Calculated properties

compound & system & functional & remark & (+2/+1) charge transition level above the VBM of monolayer WSe$_{2}$ [eV] & transition level below conduction band of monolayer WSe2 (+2/+1) [eV] & (+2/+1) charge transition level above the VBM of amorphous HfO$_{2}$ [eV] & energy from the +2/+1 transition level up to the amorphous HfO$_{2}$ CBM [eV] \\
\hline
O vacancy near the interface of an amorphous HfO$_{2}$ layer on a WSe$_{2}$ monolayer & 3-coordinated site (all Hf) in amorphous HfO$_{2}$, 2.0 Å away from interface 2 & HSE06+D3(BJ) & one site in one model; one charge is only metastable; a lower structure may be missing; this method missed its lab check & 1.80 & -0.05 & 4.09 & 1.46 \\